Formula, Space group, Method, net magnetization [μ_B/atom]
FeGaAl, No. 47, rMS-RPBEl, 0.2